First-principles data

Formula & Symmetry & Case & Method & Calculated largest energy gap near the Fermi level [eV] & Calculated electronic gap between occupied and empty levels [eV] \\
\hline
SnSiO4 & Cmmm & neutral O vacancy (4-fold site), 24-atom cell & HSE06@PBE & 3.438 & 3.438 \\